Simulation summary

1. TaW2MoP4 (Pmm2): PET-MAD-S 1.6 (machine-learned potential) (remark: without LO-TO splitting) highest-frequency Γ mode without LO–TO splitting 452 1/cm
2. Mn3CrHf2 (R-3m): DFT (PBEsol) net spin moment 0.3 μB per atom
3. W3Te (Pm-3n): DFT (LDA) volume per atom 17 Å^3/atom
4. TiHf2N (P63/mmc): DFT (PBEsol) formation enthalpy -0.9 eV/atom
5. TaRh2B4 (Immm): SevenNet-0 (machine-learned potential) (remark: doubtful: it relaxed to a cell whose proportions differ from the given one's by over 8%) min. optical phonon freq. at Γ (imag. as negative) -165.3 1/cm
6. ordered Hf0.5Zr0.5B2 (Pmmm): hybrid DFT (HSE06) average DOS within approximately ±0.2 eV of the Fermi level 0.080 states/eV per atom
7. InTl2RbBr4 (P2/m): PET-MAD-S 1.6 (machine-learned potential) (remark: without LO-TO splitting) highest-frequency Γ mode without LO–TO splitting 95 1/cm
8. Rb2Cd2F4BrCl (I4mm), at 0.5 GPa: PBE0 calculated direct gap E_g,dir 5.414 eV
9. GaZn3Mn4Si4 (Amm2), fixed Mn4Zn3GaGe4 cell: DFT (r2SCAN) average nearest-neighbor distance ⟨d_NN⟩ 2.507 Å, average nearest-neighbor distance at the 9-coordinate Si site 2.612 Å
10. AlGa5P2As4 (R3): DFT (LDA) volume per atom 21 Å^3/atom
11. cubic manganese hexafluorozirconate (Fm-3m), -1% (001) biaxial strain: optB88-vdW+SOC maximum site-projected spin moment 4.565 μ_B, max. abs. orbital moment on a single atom 0.002 μ_B
12. Mo5W3 (P4/mmm): HSE12 calculated bandgap energy 0.0 eV
13. Ga5RhZr3 (P-62m): DFT (PBEsol) (remark: without LO-TO splitting) highest-frequency Γ mode without LO–TO splitting 242 1/cm
14. manganese tungstate (MnWO4) (P-1), fixed CuWO4 cell: DFT (r2SCAN) min. optical phonon freq. at Γ (imag. as negative) 86.32 1/cm
15. γ-P3N5 (Imm2), -2% uniaxial strain along [100]: DFT (r2SCAN) largest N–ligand distance in the first coordination shell 1.723 Å, avg. transverse strain ε_T 0.164 %
16. Co3PtGeSi3 (R3): DFT (PBEsol) stiffness matrix element C33 350.4 GPa, stiffness matrix element C44 74.43 GPa, ν (Hill average) 0.338, longitudinal wave velocity of the polycrystalline aggregate 5.881 km/s, transverse wave speed c_T in a polycrystalline solid 2.907 km/s, θ_D from elastic constants 426.8 K